First-principles data

zincblende CdO(110) slab, 7.2 Å slab / SevenNet-0 (machine-learned potential) / surface energy γ: 0.65 J m⁻² [lab value: CdO (Fm-3m): mean surface energy = 0.5 J/m² (rough surface enthalpy from heat of dissolution of powder, heat of solution calorimetry)]